Computed values

With SevenNet-0 (machine-learned potential), we obtain for a substitutional Rh dopant (RhFe) in epsilon-Fe (1 in 36) a substitutional energy of -0.56 eV. Calculations on La replacing Sr (LaSr) (site 1 of 2) in IrSr$_2$Zn (R3m) (1 in 14) with HSE (remark: doubtful: it includes the strain energy of another functional's geometry) yield a substitutional energy of -0.61 eV. With HSE, we obtain for Mn replacing Al (MnAl) in tetragonal AlPt$_3$ (P4/mbm) (1 in 8) (remark: doubtful: it includes the strain energy of another functional's geometry) a substitutional energy of 1.33 eV. Calculations on Sb replacing Ge (SbGe) in Ge$_2$Pd$_3$Pt (C2/c) (1 in 8) with HSE (remark: doubtful: it includes the strain energy of another functional's geometry) yield a substitutional energy of 0.69 eV. Calculations on Zr replacing Ti (ZrTi) in Co$_2$IrTi (P4/mmm) (1 in 8) with PET-OMAD-S (machine-learned potential) yield a substitutional energy of 0.43 eV. Calculations on Sb replacing Se (SbSe) (site 1 of 2) in BaLi$_2$SSe$_3$Si (Cm) (1 in 12) with MACE-MPA-0 (machine-learned potential) yield a substitutional energy of 2.44 eV. Calculations on Pb replacing In (PbIn) in BaHInSn (P3m1) (1 in 9) with r²SCAN (remark: doubtful) yield a substitutional energy of 1.03 eV. With r²SCAN+D3(BJ), we obtain for I replacing Se (ISe) in MoS$_3$SeW (P$\bar{3}$m1) (1 in 6) a substitutional energy of 1.84 eV. With r²SCAN+D3(BJ), we obtain for Bi replacing Sn (BiSn) in berndtite (S$_2$Sn) (P$\bar{3}$m1) (1 in 9) a substitutional energy of 1.54 eV. With r²SCAN+SOC, we obtain for Hg replacing In (HgIn) (site 1 of 3) in AlCu$_4$In$_3$Se$_8$ (P1) (1 in 6) (remark: doubtful: it includes the strain energy of another functional's geometry) a substitutional energy of 1.19 eV. Calculations on In replacing Au (InAu) (next to 6 Au and 6 Pd) in Au$_7$Pd$_2$ (P$\bar{3}$1m) (1 in 21) with PET-OMat-S (machine-learned potential) yield a substitutional energy of -0.99 eV. Calculations on Cd substituting for Au in CaPdAu (C2/m) (1 in 12) with PET-OMat-S (machine-learned potential) yield a substitutional energy of 0.51 eV. With r²SCAN, we obtain for Ru replacing Bi (RuBi) in anti-ThCr2Si2-type BiLa$_2$O$_2$ (1 in 5) a substitutional energy of 4.37 eV. Calculations on Ge replacing Si (GeSi) (5-fold site) in Au$_4$Si$_3$Sr$_2$Zn (C222) (1 in 9) with HSE yield a substitutional energy of -0.10 eV. With PET-OMat-S (machine-learned potential), we obtain for Cd replacing Zn (CdZn) in BBr$_2$KO$_3$Zn$_2$ (R32) (1 in 14) a substitutional energy of 0.76 eV. With PET-MAD-S 1.6 (machine-learned potential), we obtain for Sb replacing Mg (SbMg) (11-fold site) in β′-Mg$_9$Si$_5$ (1 in 18) a substitutional energy of 1.43 eV. With r²SCAN, we obtain for C substituting for O (site 1 of 2) in ZnTa2O6 (P42/mnm) (1 in 24) a substitutional energy of 8.42 eV. Calculations on Mo replacing Ru (Mo$_\text{Ru}$) in B2 RuV (1 in 16) with r²SCAN+rVV10 yield a substitutional energy of -0.52 eV. With HSE, we obtain for Ti replacing Sc (TiSc) (site 2 of 2) in Ba$_3$O$_9$Sc$_4$ (R$\bar{3}$m) (1 in 12) a substitutional energy of 1.40 eV. With r²SCAN, we obtain for Bi replacing Pt (BiPt) in moncheite (PtTe$_2$) (1 in 9) (remark: doubtful) a substitutional energy of 1.87 eV. Calculations on Ga replacing In (GaIn) (next to 4 As) in AlAs$_2$In$_5$P$_4$ (P$\bar{4}$m2) (1 in 20) with PET-MAD-S 1.6 (machine-learned potential) yield a substitutional energy of -0.12 eV. With r²SCAN, we obtain for C replacing Si (CSi) in O$_4$SiZn$_2$ phase II (1 in 8) a substitutional energy of 6.09 eV. With GGA-PBEsol, we obtain for Si replacing In (SiIn) (site 1 of 2) in Al$_3$GaIn$_4$Sb$_8$ (R3m) (1 in 8) (remark: doubtful) a substitutional energy of 1.04 eV. Calculations on Pd replacing Pt (PdPt) (site 1 of 4) in CuPt$_2$ (P3m1) (1 in 24) with PET-MAD-S 1.6 (machine-learned potential) yield a substitutional energy of 0.06 eV. Calculations on Bi replacing Zr (BiZr) (site 2 of 3) in S$_2$Te$_4$Zr$_3$ (P3m1) (1 in 12) with SevenNet-l3i5 (machine-learned potential) (remark: doubtful: it includes the strain energy of another functional's geometry) yield a substitutional energy of 2.73 eV. Calculations on As replacing Se (AsSe) (3-fold site) in Bi$_2$O$_{10}$Se$_3$ (C2/c) (1 in 6) with GGA-PBEsol yield a substitutional energy of 0.00 eV. Calculations on Ge replacing Sb (GeSb) in Cu$_3$Sb$_4$Y$_3$ (I$\bar{4}$3d) (1 in 16) with DFT-LDA (remark: doubtful: it includes the strain energy of another functional's geometry) yield a substitutional energy of 0.84 eV. With GGA-PBEsol, we obtain for Sn substituting for Ga (site 2 of 3) in In3Ga3N4As2 (P3m1) (1 in 9) a substitutional energy of 0.62 eV. With r²SCAN, we obtain for a substitutional Sb dopant (SbPd) in Pd (Fm$\bar{3}$m) (1 in 27) a substitutional energy of -2.10 eV. Calculations on Cl replacing Te (ClTe) in IrLa$_6$Te$_2$ (P31m) (1 in 6) with HSE yield a substitutional energy of 0.95 eV. Calculations on Cd replacing Ca (CdCa) in Au$_4$CaMgY$_2$ (R$\bar{3}$m) (1 in 4) with GGA-PBEsol yield a substitutional energy of 0.50 eV. Calculations on Ta replacing Nb (TaNb) (site 1 of 2) in triclinic NbS$_3$ (1 in 8) with vdW-DF-cx (remark: doubtful: it includes the strain energy of another functional's geometry) yield a substitutional energy of 0.23 eV.